Calculated properties

Formula	Space group	Functional	v_t (polycrystal) [km s⁻¹]	Debye temperature derived from elastic moduli [K]
orthorhombic VWRhAu	Pmmm, orthorhombic	HSE12	2.976	404.9